Calculated properties

We ran B3LYP-D4/C-PCM with no outer waters on [Pd(C<sub>3</sub>H<sub>4</sub>N<sub>2</sub>)(H<sub>2</sub>O)<sub>3</sub>]²⁺(aq) (square planar, singlet, ligand bound by 1 ring N, protonated at ring N; ligand, in any protonation state: pyrazole) and found that its Pd–N(ring) distance is 1.984 Å, its shortest Pd–OH2 bond length is 2.050 Å and its length of the longest palladium–water bond is 2.070 Å. When [Pd(C<sub>6</sub>H<sub>5</sub>N<sub>3</sub>)(H<sub>2</sub>O)<sub>3</sub>]²⁺(aq) (square planar, singlet, ligand bound by 1 ring N, protonated at ring N; ligand, in any protonation state: benzotriazole) is calculated with B3LYP-D4/C-PCM with no outer waters, the Pd–N(ring) distance is 1.978 Å, the shortest Pd–OH2 bond length is 2.051 Å and the length of the longest palladium–water bond is 2.070 Å. When Pd(C<sub>2</sub>H<sub>3</sub>N<sub>3</sub>)(OH)(H<sub>2</sub>O)<sub>2</sub>⁺ (aq) (square planar, singlet, ligand bound by 1 ring N, protonated at ring N; ligand, in any protonation state: 1,2,4-triazole) is calculated with B3LYP-D4/C-PCM with no outer waters, the Pd–N(ring) distance is 1.992 Å, the Pd–O(hydroxo) bond length is 1.965 Å, the shortest Pd–OH2 bond length is 2.090 Å and the length of the longest palladium–water bond is 2.108 Å. When Pd(CH<sub>3</sub>N<sub>5</sub>)(OH)(H<sub>2</sub>O)<sub>2</sub>⁺ (aq) (square planar, singlet, ligand bound by 1 ring N, protonated at ring N; ligand, in any protonation state: 5-aminotetrazolate) is calculated with B3LYP-D4/C-PCM with no outer waters, the Pd–N(ring) distance is 2.003 Å, the Pd–O(hydroxo) bond length is 1.976 Å, the shortest Pd–OH2 bond length is 2.084 Å and the length of the longest palladium–water bond is 2.102 Å.